## CsCl-type PdMn, indium atom occupying a manganese lattice site, 1 in 16
optPBE-vdW results
density of states within about 0.4 eV of the Fermi energy: 0.646 states/eV per atom
DOS spin polarization near E_F: -4.87 %
net spin magnetic moment per cell: 4.046 Bohr magnetons
largest atomic spin magnetic moment: 3.786 Bohr magnetons